Calculated properties

a shorted thin-film capacitor of wurtzite-structured Al0.67Sc0.33N(0001) with Ti-terminated TiN(111) as top and bottom electrodes (8 cation planes thick, ordered alloy with zigzag chains of the rarer cation, rock-salt TiN strained to fit the film, abrupt single-domain model, with Nb in place of the metal of the electrode's first plane at its top interface, polarized toward the top interface) was studied in PBEsol with a finer k-mesh on r2SCAN+rVV10 geometries (remark: the same calculation in HSE06 missed its lab check; the electrode is strained by up to 5.6%), where its electron barrier Φe at the interface with negative bound polarization charge equals 0.50 eV, its n-type Schottky barrier with polarisation pointing towards the interface equals 1.40 eV, its hole barrier Φh at the interface with negative bound polarization charge equals 2.39 eV and its EF − EV at the interface that the polarisation points towards equals 1.49 eV. Within DFT-r2SCAN, a Zn atom (bonded to 4 O; 2.40 Å from the defect) at interstitial H (charge -1; as H on metal; nearest metals Zn at 1.6 Å, Zn at 1.7 Å, Zn at 2.4 Å, Zn at 2.5 Å and In at 3.1 Å) in amorphous ternary oxide containing indium and zinc in a mole ratio of 1 to 5 (remark: not checked against measurements; a learned potential made the glass; usually not the lowest form at this charge; without the cell's charged background, about 0.2 eV higher per unit of positive charge; with the core hole its sign may differ) is found to have an initial-state contribution to the Zn 1s binding energy shift from the average over Zn atoms in the defect-free film of 0.06 eV and a Zn 1s BE shift (initial state only, same atom, defective minus pristine) of -0.08 eV. Within r2SCAN+rVV10, a free-standing (100) film of 8 cation layers cut from tetragonal (P42/nmc) Hf0.5Zr0.5O2 (indexed on a 3.6 × 3.6 × 5.2 Å cell, Hf and Zr in alternate planes, with 1 NH3 taken up on each face per 37 Å² cell) (remark: not checked against measurements; it may have no barrier to the lower form; only metastable) is found to have a mean QTAIM charge of the cations in cation plane 1 from the surface (top and bottom averaged) of 2.61 e, a mean QTAIM charge of the cations in cation plane 2 from the surface (top and bottom averaged) of 2.68 e, a mean QTAIM charge of the cations in cation plane 3 from the surface (top and bottom averaged) of 2.67 e and a mean QTAIM charge of the cations in cation plane 4 from the surface (top and bottom averaged) of 2.68 e. Within B3LYP-D4/C-PCM, the second transition state in the aqueous cleavage of the Sc-N bond of Sc(OH)F(H2O)-NHSc(OH)2(H2O) (a cluster model of ScN) by HCl (3 further explicit waters, etchant at 1 mol/L, its parts already together, a path on which the metal first binds the new group; at this point: Sc-N breaks and H transfer) is found to have a Sc–N distance to the leaving group of 2.853 angstrom and an absolute value of the imaginary frequency of 169 cm-1. gaseous [ZnCl2]2 (name: zinc dichloride dimer) was studied in binary-encounter-Bethe (BEB) theory on G0W0 levels//ωB97X-D3(BJ) (remark: not checked against measurements), where its total electron-impact ionization cross section at 12 eV equals 0.136 Å², its total electron-impact ionization cross section at 15 eV equals 2.05 Å², its total electron-impact ionization cross section at 20 eV equals 5.96 Å², its total electron-impact ionization cross section at 30 eV equals 11.6 Å², its total electron-impact ionization cross section at 50 eV equals 16.5 Å² and its total electron-impact ionization cross section at 70 eV equals 17.7 Å². Within DFT-HSE06, V_N near the HfO2/GaN(0001) interface (4.1 Å into the GaN from interface 1, the Ga face, (0001), of GaN against HfO2, at a site bonded to 4 Ga) (remark: one site in one model; a metastable level; this method missed its lab check) is found to have an ε_vert(+3→+2) − E_VBM(GaN) of 1.62 eV, an E(q = +2, geometry of q = +3) − E(q = +2, relaxed geometry) of 1.00 eV, an ε_vert(+2→+3) − E_VBM(GaN) of -0.26 eV, an E(q = +3, geometry of q = +2) − E(q = +3, relaxed geometry) of 0.89 eV and a mass-weighted atomic displacement on charge capture or emission, ΔQ (+3/+2) of 4.1 amu^½ Å. Within r2SCAN ΔSCF on r2SCAN+rVV10 geometries, a C atom (bonded to N and 3 C; one of 2 alike) of intact adsorbed SiH2(NHtBu)2 on Ru(0001), with a full layer of H in fcc hollows (coverage 0.63 per nm²) (remark: not checked against measurements; at best metastable, as a reacted form is lower) is found to have an initial-state part of the C 1s shift (relative to C bonded to N and 3 C in gaseous SiH2(NHtBu)2, after adding the adsorbate-free surface's work function) of 1.01 eV. The scandium–tin complex (Sc(Hf)–Sn(Hf)) in monoclinic hafnia (charge 0, spin 1/2, about C1 symmetry, nucleus: Sn with 7 O at 2.03 to 2.42 Å, part of the defect, 5.83 Å from the atom with the most spin) was studied in r2SCAN on HSE06 geometries, where its Voronoi atomic spin population ρ equals 0.000 electrons. the reaction cyclo[CCH(O)CH2CH2CCHCH2CH2]* → cyclo[CCH(O)CH2CH2CCHCHCH2]* + H* on Rh(100) was studied in r2SCAN+rVV10//rev-vdW-DF2 (remark: not checked against measurements), where its energy of reaction with all species adsorbed separately equals -0.63 eV. the decomposition of adsorbed CHCCHC to adsorbed CCHCC and adsorbed H on silicon-terminated HfSi(210) (indexed with b < c < a) was studied in RPBE//rev-vdW-DF2 (remark: not checked against measurements), where its energy of reaction with all species adsorbed separately equals 0.75 eV. The boron–carbon complex (B(Si)–C(N)) in β-silicon nitride (on the N site with 3 Si neighbours at a mean 1.73 Å, net spin 1 μB at charge +1 and 0 μB at charge 0) was studied in DD-r2SCAN, where its mass-weighted structural difference ΔQ = (Σ mi ΔR_i²)^½ between charge states +1 and 0 equals 2.98 amu^½ Å and its largest shift in atomic position between the relaxed +1 and 0 charge states equals 0.58 angstrom. A surface Ge atom (bonded to 3 Ge, and to W of the adsorbate; 0.4 Å below the adsorbate-free surface's top heavy atom; one of 2 alike) beside the adsorbed product of the step WF5* → WF4* + F* (earlier: WF6 dissociates at its bond to F) on pristine p(2×2)-reconstructed Ge(100) with buckled dimers (coverage 0.78 per nm²) was studied in r2SCAN on r2SCAN+rVV10 geometries (remark: the product may have lower forms), where its Q_Bader of Ge (ground state) equals -0.01 e. Within optB86b-vdW on r2SCAN geometries, cadmium diffusing interstitially in nickel disilicide (space group #225) (remark: not checked against measurements) is found to have a migration energy for three-dimensional diffusion of 1.69 eV and a transition-state solution energy of Cd, highest saddle, vs. elemental bulk Cd of 6.10 eV. Within r2SCAN+rVV10, the band of the antisymmetric stretch of H bonded to two Si (one mode per cell) at the reacting site after the step Cl* + H* → HCl(g) (with both atoms from the first of two neighbouring top atoms that aren't dimerised (SiH-Cl and SiH-H); each site atom also has an outer H) on Si(001)-2×1 with all other surface sites capped by H (2.4 nm² cell) (remark: not checked against measurements; the product may have lower forms) is found to have a surface-normal component of the infrared intensity per cell of 7.1 km/mol. Within rev-vdW-DF2, the reaction Si3H8* → SiH3SiHSiH3* + H* on Si-terminated MnP-type RhSi(011) (axes b < a < c) precovered with 4.4 PF3 per nm² (1.58 nm² cell) is found to have a stretched Si-H bond length in the TS geometry (bond breaking) of 1.92 angstrom, a ν_imag of the transition state (magnitude, slab frozen) of 146 cm-1, a net atomic Bader charges summed over the adsorbate in the transition state of 0.15 e and a ZPE difference between transition state and initial state of -0.01 eV. the hydrolysis of the Si-P bond of Si(OH)3-PH2 (a cluster model of phosphorus-doped silicon) in aqueous solution (3 further explicit waters, in pure water, associative path) was studied in B3LYP-D4/C-PCM (remark: this method missed its lab check), where its increase in Gibbs energy at 25 °C across the pair of points setting the barrier in ωB97M-V equals 95.9 kJ/mol. The reaction P=O + HCl → P(Cl)-OH of one molecule with one P=O bond in amorphous Si28B6P4O75 (BPSG, 3 B : 2 P : 14 Si) (at one 1.45 Å bond picked for a low transition state, with the attacked P bonded to 4 O, and the double bond's O to 1 P) was studied in r2SCAN on r2SCAN+rVV10 geometries (remark: not checked against measurements; the glass is a bond-switching model), where its ΔE(free molecule + empty glass → pre-reaction complex) equals -0.24 eV. Within HSE06 ΔSCF on r2SCAN+rVV10 geometries, a surface Zn atom (bonded to 3 O, and to N of the adsorbate; 0.3 Å above the adsorbate-free surface's top heavy atom) beside the adsorbed product of the step SiH3* → SiH2* + H* (earlier: SiH3(NiPr2) dissociates at its bond to NiPr2) on pristine wurtzite ZnO(10-10) (coverage 0.75 per nm²) (remark: its lab check passed, but had no case like this; its calibration, in a metal, may not carry over; the product may have lower forms) is found to have a Zn 2p3/2 BE (vs. E_vac of the adsorbate-free surface, one-point calibration to experiment) of 1027.00 eV. substrate-free 1L 2H-MoS2 containing an intralayer Nb interstitial was studied in r2SCAN+rVV10 (remark: the same atoms are lower as another defect; not checked against measurements), where its uncharged-defect formation energy (μ_Nb from bulk bcc Nb) equals 4.15 eV. a shorted capacitor of polar (Pca21) Hf0.5Zr0.5O2 (111) between Rh(111) electrodes (6 cation planes thick, ordered alloy, fcc Rh strained to fit the film, abrupt single-domain model, polarization counted from cubic fluorite, with 1 O added for each outermost cation at its top interface, polarized toward the top interface) was studied in TASK on r2SCAN+rVV10 geometries (remark: not checked against measurements), where its out-of-plane E-field in the film (negative if depolarizing) equals 6.2 MV/cm. Within HISS, an N vacancy with added H near the Si3N4/Si(001) interface (0.3 Å into the amorphous Si3N4 from interface 1) (remark: one site in one model; the defect moves or rebonds away from this site; includes a wider rearrangement of the stack; its depth differs with its charge; not checked against measurements) is found to have a H detachment energy to a free atom (electron chemical potential at the Si conduction band bottom, positive if bound) of 1.83 eV. Within DFT-r2SCAN, an O atom (bonded to 2 Ga and 1 Zn; 2.74 Å from the defect) at an O vacancy holding one H (charge +1; as H on metal; the missing O was bonded to 1 In and 2 Ga; nearest metals Ga at 1.7 Å, In at 2.7 Å, Ga at 2.9 Å, Ga at 3.0 Å and Zn at 3.1 Å) in amorphous mixed oxide of indium, gallium and zinc in the atomic proportions 1:2:1 (remark: such values missed their lab check; a learned potential made the glass) is found to have a C_Q (e²qQ/h) of ¹⁷O of -4.66 MHz and an asymmetry parameter η of the electric field gradient tensor of 0.69. Within binary-encounter-Bethe (BEB) theory on G0W0 levels//ωB97X-D3(BJ), gaseous CHFClI (name: chlorofluoroiodomethane) (remark: not checked against measurements) is found to have a rate coefficient for ionization by electron impact (Maxwell–Boltzmann distribution, k_BT_e = 2 eV) of 3.5e-16 m³/s, a rate coefficient for ionization by electron impact (Maxwell–Boltzmann distribution, k_BT_e = 3 eV) of 2.8e-15 m³/s, a rate coefficient for ionization by electron impact (Maxwell–Boltzmann distribution, k_BT_e = 5 eV) of 1.7e-14 m³/s and a rate coefficient for ionization by electron impact (Maxwell–Boltzmann distribution, k_BT_e = 10 eV) of 8.6e-14 m³/s. solid La(C11H21Si2)3 (C11H21Si2 has SMILES C[Si](C)(C)c1cc[c-]([Si](C)(C)C)c1) (molecular crystal, space group P21/c, 4 formula units per primitive cell, hypothetical packing copied from the Y analogue) was studied in rev-vdW-DF2, where its density equals 1.222 g/cm^3 and its length of the unique-axis lattice vector equals 13.724 angstrom. the fragmentation of surface-bound Si3H8 into surface-bound SiH3SiH2 and SiH3 on CoSi(100) with Co/Si termination and a pre-existing Si adlayer of 13.7 atoms nm⁻² (1.17 nm² cell) was studied in RPBE//rev-vdW-DF2 (remark: the reactant is unbound in this method, so this means little), where its activation energy from the adsorbed reactant equals 1.27 eV. Within r2SCAN on HSE06 geometries, the fluorine–vacancy complex (F(O)–Vac(O)) in alpha-quartz germania (space group #152) (charge 0, spin 1/2, about C1 symmetry, nucleus: Ge with 2 O at 1.78 to 1.79 Å, 2.77 Å from the atom with the most spin) (remark: this charge is never the stable one; the isotropic part lacks core polarization) is found to have an isotropic ⁷³Ge hyperfine constant of -467 MHz and a uniaxial part (A∥ − A_iso)/2 of the Ge-73 hyperfine tensor of -11.9 MHz. Within LAK on r2SCAN geometries, an O atom (bonded to 1 In and 3 Ga; 2.72 Å from the defect) at an O vacancy holding two H (charge +2; as one H on metal and a hydroxyl; the missing O was bonded to 3 Ga; nearest metals Ga at 1.8 Å, Ga at 2.3 Å, Ga at 2.7 Å, Ga at 3.0 Å and Ga at 3.0 Å) in amorphous In-Ga oxide (In:Ga = 1:2) (remark: such values missed their lab check; a learned potential made the glass) is found to have a C_Q (e²qQ/h) of ¹⁷O of 3.49 MHz. As_Ga near the HfO2/GaAs(110) interface (4.9 Å into the GaAs from interface 2, the lower (110) face of GaAs against HfO2, at a site bonded to 4 As, Fermi level at the VBM of GaAs, against grey As and α-Ga) was studied in HISS (remark: one site in one model; a hybrid's energy for a metal is a doubtful reference; not checked against measurements), where its ΔHf (q = +2) equals 1.41 eV, its ΔHf (q = +1) equals 1.85 eV, its ΔHf (q = 0) equals 2.69 eV, its ΔHf (q = -1) equals 4.48 eV and its ΔHf (q = -2) equals 5.61 eV. a short-circuited Pt(111)/HfO2(001)/Pt(111) capacitor with a polar Pca2_1 film (8 cation planes thick, fcc Pt strained to fit the film, abrupt single-domain model, polarization counted from cubic fluorite) was studied in PBEsol on r2SCAN+rVV10 geometries (remark: the same calculation in HSE06 missed its lab check; the electrode is strained by up to 6.2%; an electrode reconstructed), where its EF − EV at the interface that the polarisation points towards equals 1.25 eV. Within r2SCAN ΔSCF on r2SCAN+rVV10 geometries, a surface Co atom (bonded to 9 Co, and to Ga of the adsorbate; level with the adsorbate-free surface's top heavy atom; one of 3 alike) beside the adsorbed product of the step GaMe3 → GaMe2* + Me* on bare Co(0001) (coverage 1.19 per nm²) (remark: its lab check passed, but had no case like this; the product may have lower forms; about the mean of a spin-split line) is found to have a Co 2p3/2 CLS relative to the substrate component of -0.04 eV, an initial-state term of ΔEB(Co 2p3/2) relative to the substrate line of -0.10 eV and a final-state component of the Co 2p3/2 CLS (referenced to the substrate line) of 0.06 eV. Antimony replacing boron (Sb(B)) in zinc-blende boron arsenide (net spin 0 μB at charge +2 and 1 μB at charge +1) was studied in HISS (remark: such values missed their lab check), where its vertical emission energy for radiative electron capture at charge state +2 equals 0.72 eV, its vertical photoionisation energy for electron release from charge state +1 equals 0.90 eV, its Eem^vert (h⁺ capture, initial q = +1) equals 1.25 eV and its E_opt (vertical), hole photoionization to the valence band from charge +2 equals 1.43 eV. Within HSE06 on r2SCAN geometries, an O atom (bonded to 2 Ga and 1 Zn; 3.71 Å from the defect) at interstitial H (charge +1; as a hydroxyl; nearest metals Ga at 2.3 Å, Zn at 2.5 Å, Zn at 2.5 Å, Ga at 2.9 Å and Ga at 3.1 Å) in amorphous ternary oxide containing gallium and zinc in a mole ratio of 2 to 1 (remark: such values missed their lab check; a learned potential made the glass) is found to have a C_Q (e²qQ/h) of ¹⁷O of 5.27 MHz.